r²SCAN run on Mn2 Pd9 Te1 in P4/mmm, no. 123 finished: N(E_F) with SOC = 0.74 per eV per atom
r²SCAN run on Y2Pt3GaAl4 in P-4m2 finished: N(E_F) with SOC = 0.55 per eV per atom
r²SCAN run on Ir3 La2 P4 Rh1 in P4̄m2, no. 115 finished: N(E_F) with SOC = 0.53 per eV per atom, cohesive energy including spin-orbit coupling = 5.73 eV atom⁻¹
r²SCAN run on Al6 Au2 Ba2 Si3 in I4mm, no. 107 finished: N(E_F) with SOC = 0.33 per eV per atom
r²SCAN run on Sn3 Y1 in I4/mmm, no. 139 finished: N(E_F) with SOC = 0.57 per eV per atom
r²SCAN run on Bi1 Sc4 Se1 Te2 in P2/m, no. 10 finished: N(E_F) with SOC = 0.58 per eV per atom
r²SCAN run on Pd2 Sn1 Sr1 in R3̄m, no. 166 finished: N(E_F) with SOC = 0.50 per eV per atom
r2SCAN+rVV10 run on Ba1 Te2 Y1 in R3̄m, no. 166 finished: N(E_F) with SOC = 0.45 per eV per atom
r2SCAN+rVV10 run on Br6 Rb2 Sb1 in Fm3̄m, no. 225 finished: N(E_F) with SOC = 0.35 per eV per atom
r2SCAN+rVV10 run on HfTaTe4 in C2/m finished: N(E_F) with SOC = 0.46 per eV per atom
r²SCAN run on Al3 Au1 Ge2 Sr3 in P6̄2m, no. 189 finished: N(E_F) with SOC = 0.17 per eV per atom
r²SCAN run on Hf1 N1 Zr3 in Cm, no. 8 finished: N(E_F) with SOC = 0.41 per eV per atom, cohesive energy including spin-orbit coupling = 6.31 eV atom⁻¹
r²SCAN run on BaAu2In2 in I4/mmm finished: N(E_F) with SOC = 0.62 per eV per atom
r²SCAN run on H2 Sn1 Ti3 in Ama2, no. 40 finished: N(E_F) with SOC = 0.58 per eV per atom
r2SCAN+rVV10 run on Ag1 In1 Te3 Ti1 in P2₁/m, no. 11 finished: N(E_F) with SOC = 0.10 per eV per atom
r²SCAN run on Co1 Fe2 Pt8 in C2/m, no. 12 finished: N(E_F) with SOC = 0.72 per eV per atom, cohesive energy including spin-orbit coupling = 5.19 eV atom⁻¹